[PBE+D4] CuZnS2 (#156), (11-20) slab, 7.3 Å thick: N(E) within ~0.2 eV of EF = 0.484 states/eV per atom
[DFT (PBEsol)] SrLa (#187), (11-20) slab, 15.4 Å thick: N(E) within ~0.2 eV of EF = 1.798 states/eV per atom
[DFT-LDA] rutile-type osmium dioxide: N(E) within ~0.2 eV of EF = 0.484 states/eV per atom
[DFT-LDA] La3Pb7 (#65), (100) slab, 9.5 Å thick (remark: doubtful): N(E) within ~0.2 eV of EF = 0.523 states/eV per atom
[DFT (PBE)] PdTaNbS6 (#8), free-standing 2D crystal, 1L: N(E) within ~0.2 eV of EF = 0.159 states/eV per atom
[DFT (PBEsol)] NiFe (R-3m), (10-10) surface, 3.6 Å film: N(E) within ~0.2 eV of EF = 1.193 states/eV per atom, spin polarisation in the vicinity of the Fermi level = -70.47 %, highest spin magnetic moment among all atomic sites = 2.847 Bohr magnetons
[DFT (PBEsol)] ScCuSi, slab cut parallel to the (10-10) plane, slab thickness of about 11 Å, indexed in the ordered cell, Sc atoms nearest the surface replaced with Li: N(E) within ~0.2 eV of EF = 0.485 states/eV per atom
[DFT (r2SCAN)] hexagonal close-packed yttrium: N(E) within ~0.2 eV of EF = 1.873 states/eV per atom, ⟨vF⟩ = 2.808 10⁵ m/s
[DFT (PBE)] face-centered cubic platinum: N(E) within ~0.2 eV of EF = 1.891 states/eV per atom, ⟨vF⟩ = 4.007 10⁵ m/s
[DFT (PBE)] HfTiN2 (P4/mmm): N(E) within ~0.2 eV of EF = 0.409 states/eV per atom, ⟨vF⟩ = 7.328 10⁵ m/s
[DFT (PBE)] Co (cobalt), slab cut parallel to the (111) plane, ≈14-Å-thick layer: N(E) within ~0.2 eV of EF = 1.110 states/eV per atom, spin polarisation in the vicinity of the Fermi level = -72.74 %, highest spin magnetic moment among all atomic sites = 1.727 Bohr magnetons
[DFT-LDA] ordered NiGe0.5Si0.5 (#4), (100) slab, 4.6 Å thick: N(E) within ~0.2 eV of EF = 0.419 states/eV per atom
[DFT (PBE)] Al2Cu, slab cut parallel to the (100) plane, ≈9-Å-thick layer: N(E) within ~0.2 eV of EF = 0.380 states/eV per atom
[DFT (r2SCAN)] MnP-type tungsten phosphide (#62), (001) slab, 6.2 Å thick: N(E) within ~0.2 eV of EF = 0.789 states/eV per atom
[WC] NbC (niobium carbide), slab cut parallel to the (001) plane, ≈11-Å-thick layer: N(E) within ~0.2 eV of EF = 0.373 states/eV per atom
[DFT (PBE)] IrPtSi2 (#11), (010) slab, 7.1 Å thick: N(E) within ~0.2 eV of EF = 0.443 states/eV per atom
[DFT-LDA] YCu, (110) film, about 7 Å thick, with Sc for the outermost Y: N(E) within ~0.2 eV of EF = 1.120 states/eV per atom
[DFT (r2SCAN)] Ta2CSe (Imm2), (010) surface, 9.7 Å film: N(E) within ~0.2 eV of EF = 0.520 states/eV per atom
[DFT (r2SCAN)] NiAg2Cu3 (#12), (100) slab, 4.0 Å thick: N(E) within ~0.2 eV of EF = 0.453 states/eV per atom
[AM05] L12 Au3Ag (#221), (111) slab, 9.4 Å thick (remark: doubtful): N(E) within ~0.2 eV of EF = 0.231 states/eV per atom
[DFT (PBEsol)] LiMg2Sn (#8), (010) slab, 5.0 Å thick: N(E) within ~0.2 eV of EF = 0.488 states/eV per atom
[rVV10] TiVSi4 (#38), (010) slab, 6.9 Å thick: N(E) within ~0.2 eV of EF = 0.537 states/eV per atom
[DFT (PBEsol)] B2 AuMg (#221), (110) slab, 9.2 Å thick: N(E) within ~0.2 eV of EF = 0.345 states/eV per atom
[DFT (PBE)] SrHg, slab cut parallel to the (110) plane, ≈8-Å-thick layer: N(E) within ~0.2 eV of EF = 0.919 states/eV per atom